Pca21 ZrO2(110) on Pm-3m NiAl(110); r2SCAN+rVV10 (remark: this method missed its lab check); electronic permittivity of the film along the normal: 5.12
SiO2(101) (P41212)/graphene stack; r2SCAN+rVV10 (remark: this method missed its lab check); electronic permittivity of the film along the normal: 2.26
CaZrO3(010)/MoN(10-10) stack; r2SCAN+rVV10 (remark: this method missed its lab check); electronic permittivity of the film along the normal: 4.23
rhombohedral LaAlO3(10-14) (distorted by relaxation)/RuO2(100) stack; r2SCAN+rVV10 (remark: this method missed its lab check); electronic permittivity of the film along the normal: 4.42
epitaxial SrF2/Si(111) stack; r2SCAN+rVV10 (remark: not checked against measurements); electronic permittivity of the film along the normal: 2.22
SrF2(111)/monolayer MoS2 stack; r2SCAN+rVV10 (remark: this method missed its lab check); electronic permittivity of the film along the normal: 2.18
cubic ZrO2(111) (distorted by relaxation)/Ir(111) stack; r2SCAN+rVV10 (remark: this method missed its lab check); electronic permittivity of the film along the normal: 5.18
YF3(111)/Ta(110) stack; r2SCAN+rVV10 (remark: this method missed its lab check); electronic permittivity of the film along the normal: 2.57